Simulation summary

## Ir(111), with a quarter layer of O in fcc hollows (2×2), S atom (bonded to 3 Ir of the surface) of adsorbed atomic S, coverage 0.98 per nm²
r2SCAN on r2SCAN+rVV10 geometries results
S Bader charge (ground state): -0.15 e
Bader charge on core-ionised S, counting the hole's positive charge: -0.25 e
extra electrons in the adsorbate's Bader volumes with the core hole relative to the ground state (overestimate of charge transfer): 1.10

## clean monoclinic HfO2(-111) slab, S atom (bonded to H and C, and to Hf of the surface; donating an H bond to O) of intact adsorbed EtSH, surface concentration Γ = 0.76 nm⁻²
r2SCAN on r2SCAN+rVV10 geometries results
remark: at best metastable, as a reacted form is lower
S Bader charge (ground state): -0.19 e
Bader charge on core-ionised S, counting the hole's positive charge: -0.15 e
extra electrons in the adsorbate's Bader volumes with the core hole relative to the ground state (overestimate of charge transfer): 0.24

## 2H-tungsten disulfide (space group P63/mmc, no. 194), (C_S + C_S) complex, 2H polytype, at the measured lattice, charge 0, atom: S with 3 W at 2.40 Å, 3.2 Å from the defect
r²SCAN results
net Bader charge on S in the ground state: -0.70 e
change in S Bader charge relative to the perfect crystal: -0.01 e

## zinc oxide (ZnO), (S_O + Li_i) complex, charge +1, atom: S with 4 Zn at 2.25 to 2.27 Å and 1 Li at 2.57 Å, part of the defect
r²SCAN results
net Bader charge on S in the ground state: -1.01 e

## silicon carbide (SiC) (space group P63mc, no. 186), S substituting for Si at the (0001) single Shockley-type stacking fault, (3,1) in Zhdanov notation,, 4H polytype, Zhdanov symbol read towards the Si-terminated face, charge state q = 0
r2SCAN (VASP) results
Bader charge of S at the site nearest the fault plane: 0.1 e
minimum S–C separation for the site nearest the fault plane: 1.801 Å
off-center displacement of S at the site closest to the fault plane: 0.55 Å
Bader charge on S in the bulk-like region far from the fault: 0.3 e
minimum S–C distance far from the fault plane: 1.804 Å
distance of the S atom from its ideal site in the bulk-like region far from the fault: 0.25 Å

## Ru(0001), with a full layer of H in fcc hollows, S atom (bonded to 3 Ru of the surface) of adsorbed atomic S, coverage 0.99 per nm²
r2SCAN on r2SCAN+rVV10 geometries results
S Bader charge (ground state): -0.33 e
Bader charge on core-ionised S, counting the hole's positive charge: -0.36 e
extra electrons in the adsorbate's Bader volumes with the core hole relative to the ground state (overestimate of charge transfer): 1.03

## tungsten (W) (space group Im-3m, no. 229), sulfur on the tungsten sublattice at the γ_us configuration for (110) slip by 1/2[1-11]
r²SCAN results
Bader charge of S at the site nearest the fault plane: -1.10 e
shortest interatomic distance from S at the site adjacent to the fault plane (closest site): 2.382 Å
Bader charge on S in the bulk-like region far from the fault: -0.98 e
distance between S and its closest neighboring atom, far from the fault: 2.481 Å
relaxation volume far from the fault: -1.3 Å³

## clean p(2×2)-reconstructed Si0.5Ge0.5(100) surface with asymmetric dimers, S atom (in SH; bonded to H, and to Si of the surface) of reacted H2S (split into SH (on Si) and H (on Ge)), surface concentration Γ = 0.82 nm⁻²
r2SCAN on r2SCAN+rVV10 geometries results
remark: one random arrangement of the alloy; other products may be lower
S Bader charge (ground state): -0.61 e
Bader charge on core-ionised S, counting the hole's positive charge: -0.41 e
extra electrons in the adsorbate's Bader volumes with the core hole relative to the ground state (overestimate of charge transfer): 0.36

## 2H-molybdenum disulphide, Ta_Mo, 2H structure, lattice parameters fixed at measured values, net charge -1
r²SCAN results
6-atom average of the S net atomic charge (Bader) at 2.4 Å from the defect center: -0.72 e
6-atom average of the Mo net atomic charge (Bader) at 3.2 Å from the defect center: 1.22 e
3-atom average of the S net atomic charge (Bader) at 4.0 Å from the defect center: -0.64 e

## bare Cu(111), S atom (in O2S; bonded to 2 O) of reacted SO2Cl2 (split into O2S (on Cu) and 2 × Cl (on Cu)), coverage 1.14 per nm²
r2SCAN on r2SCAN+rVV10 geometries results
remark: other products may be lower
S Bader charge (ground state): 1.96 e
Bader charge on core-ionised S, counting the hole's positive charge: 1.43 e
extra electrons in the adsorbate's Bader volumes with the core hole relative to the ground state (overestimate of charge transfer): 1.09

## bare RuAl(110), S atom (in FS; bonded to F, and to 2 Ru of the surface) of reacted SF4 (split into FS (on Ru), F (on Al) and 2 × F (on Al and Ru)), coverage 1.00 per nm²
r2SCAN on r2SCAN+rVV10 geometries results
remark: other products may be lower
S Bader charge (ground state): 0.14 e
Bader charge on core-ionised S, counting the hole's positive charge: -0.04 e
extra electrons in the adsorbate's Bader volumes with the core hole relative to the ground state (overestimate of charge transfer): 1.05

## dried amorphous SiO2, with strained, exposed Si and 1.4 free OH per nm², S atom (bonded to 3 O and C) of intact adsorbed MeSO3H, coverage 0.69 per nm²
r2SCAN on r2SCAN+rVV10 geometries results
remark: one small patch, and a learned potential made the glass; the surface is metastable, as it has a lower form; at best metastable, as a reacted form is lower
S Bader charge (ground state): 3.11 e
Bader charge on core-ionised S, counting the hole's positive charge: 2.27 e
extra electrons in the adsorbate's Bader volumes with the core hole relative to the ground state (overestimate of charge transfer): 0.13

## (110) surface of molybdenum with a 2×1 superstructure of oxygen in threefold hollows at half-monolayer coverage, S atom (in C2H5S; bonded to C, and to 3 Mo of the surface) of reacted EtSH (split into C2H5S (on Mo) and H (on Mo)), surface concentration Γ = 0.89 nm⁻²
r2SCAN on r2SCAN+rVV10 geometries results
remark: other products may be lower
S Bader charge (ground state): -0.50 e
Bader charge on core-ionised S, counting the hole's positive charge: -0.42 e
extra electrons in the adsorbate's Bader volumes with the core hole relative to the ground state (overestimate of charge transfer): 0.77

## bixbyite indium(III) oxide, S_O, charge +2, atom: S with 1 O at 1.68 Å and 3 In at 2.37 to 2.63 Å, part of the defect
r²SCAN results
net Bader charge on S in the ground state: -0.06 e